1. AlSeI [C2/m]: DFT (LDA) cell volume per atom 30 Å3/atom
2. PtNiGe$_{2}$Si$_{2}$ [R$\bar{3}$m], -1.2% uniaxial strain along [0001]: DFT-PBEsol electronic density of states near the Fermi level (within about 0.2 eV) 0.334 states/eV per atom, energy relative to the unstrained structure 0.813 meV per atom, tension-positive uniaxial stress -1.492 GPa
3. SrCaAg$_{2}$Cu$_{2}$Si$_{4}$ [C222]: DFT (LDA) formation energy -0.4 eV/atom
4. Y$_{2}$ZnIn [P4/mmm]: HISS c$_{13}$ 49.15 GPa, c$_{33}$ 97.26 GPa, c$_{44}$ 62.42 GPa, VRH Poisson's ratio 0.232, speed of sound (longitudinal, polycrystalline) 4.457 km s⁻¹, S-wave velocity of the polycrystalline material 2.632 km s⁻¹
5. TiAu$_{2}$ [P2/m]: DFT-r2SCAN electronic density of states near the Fermi level (within about 0.4 eV) 0.731 states/eV per atom, electron spin polarization in an energy window around E$_{F}$ 30.84 %, highest Γ-point phonon frequency of the simulation cell 221.4 cm⁻¹, maximum spin magnetic moment on a single atom 1.195 μB
6. IrNiGeSi [Pmn2$_{1}$]: DFT-PBEsol lowest optical phonon frequency at Γ (imaginary shown as negative) 89.27 cm⁻¹, electron-phonon mass enhancement parameter λ 0.413, 300 K electron mean free path 5.420 nm
7. HfRuTe [F$\bar{4}$3m]: DFT-PBEsol bulk modulus K 159 GPa
8. Hf$_{3}$C$_{2}$ [P$\bar{3}$m1]: DFT (LDA) electronic density of states near the Fermi level (within about 0.2 eV) 0.452 states/eV per atom
9. Mg3Zn3S5Se [P3m1]: DFT-PBEsol hole eff. mass (directional harmonic avg.) 0.419 m_0, G$_{VRH}$ 22.89 GPa, VRH Young's modulus 61.39 GPa, c$_{11}$ 98.51 GPa, c$_{12}$ 51.30 GPa
10. InGa$_{4}$AsSb$_{4}$ [R3m]: PET-OMat-S (machine-learned potential) c$_{44}$ 23.65 GPa, VRH Poisson's ratio 0.254, empirical Vickers hardness estimate 3.885 GPa, speed of sound (longitudinal, polycrystalline) 3.845 km s⁻¹, S-wave velocity of the polycrystalline material 2.207 km s⁻¹, Debye temperature from elastic wave velocities 234.8 K
11. Li$_{2}$Ca$_{2}$BrCl$_{5}$ [P1]: DFT-PBEsol lowest optical phonon frequency at Γ (imaginary shown as negative) 65.60 cm⁻¹
12. Pb4Se2STe [Cm]: DFT-r2SCAN (remark: doubtful) electron effective mass m* 0.16 m_0